Computed values

compound	space group	case	functional	D(E) averaged from about 0.4 eV below to about 0.4 eV above EF [states/eV per atom]
HfMoN2	P-6m2	V substituting for Mo, 25% V	PBEsol	0.440
omega-phase Ti	-	substitutional Ni dopant (14-fold site), substituted fraction x = 1/36	PBEsol	1.170